Computed values

KHSO4 [P1] by r²SCAN+rVV10 → formation energy -1.70 eV/atom [experiment: KHSO4 (Pbca): formation enthalpy = -276.1 kcal/mol]
LaPt2AlSn [P4/nmm] by r²SCAN → formation energy -1.06 eV/atom
CaMg2F6 [P-31m] by HSE → formation energy -3.81 eV/atom
KAgReCl6 [P42/mmc] by r²SCAN → formation energy -1.14 eV/atom
Ba3GeWO8 [R3m] by r²SCAN → formation energy -2.76 eV/atom
Sc2MnGa8 [P4/mmm] by r²SCAN → formation energy -0.41 eV/atom
Li4NiCuN2 [P6/mmm] by r²SCAN → formation energy -0.34 eV/atom
CsNa2BO3 [Pmmn] by GGA-PBE → formation energy -1.93 eV/atom
LuCrF6 [Imma] by r²SCAN+U → formation energy -3.67 eV/atom
cubic K2SnI6 by r²SCAN+rVV10 → formation energy -0.94 eV/atom
ScRe3Si8 [P4/mmm] by r²SCAN → formation energy -0.23 eV/atom
Ra2YPaO6 [Fm-3m] by r²SCAN → formation energy -3.58 eV/atom